Calculated properties

Within HSE06+D3, a 2D form of trigonal In3SeF7 (P3m1, No. 156) (layer count 2) is found to have a calculated smallest direct gap of 3.929 eV. Within HSE12s, the (11-20) face of hexagonal CuKTe (P6_3/mmc, No. 194) (11.0 Å thick) is found to have a calculated smallest direct gap of 2.276 eV.